Computed values

Compound, System, Functional, Result
"Si(100)-(2×1), with one H on each dimer atom", "reaction Si-H* + SiMe3(NHSiMe3) → Si-NHSiMe3* + SiHMe3 (ligand's swap with surface hydrogen), 1.18 nm² cell", r2SCAN+rVV10, "ZPVE correction to ΔE‡ referenced to the adsorbed reactants -0.03 eV; ZPE correction to the TS energy (relative to separated reactants) -0.02 eV; ΔZPE of adsorption prior to reaction 0.00 eV; zero-point vibrational energy (ZPVE) correction to the energy of reaction, from separated reactants to separated products 0.01 eV"
α-cristobalite SiO2(101) with 4.9 single silanols per nm², "reaction O-ZnMe* + H → O-Zn* + CH4 (ligand's removal by a hydrogen atom; following O-H* + ZnMe2 → O-ZnMe* + CH4; the grafted Zn is bonded to one O of the surface), 1.63 nm² cell", r2SCAN+rVV10, "zero-point vibrational contribution to the activation energy out of the adsorbed precursor state 0.07 eV; ZPE correction to the transition state energy, referenced to the separated reactants 0.08 eV; zero-point vibrational energy (ZPVE) correction to the adsorption energy of the reactant before it reacts 0.01 eV; zero-point correction to ΔE_rxn, from the separated reactants to the separated products 0.23 eV"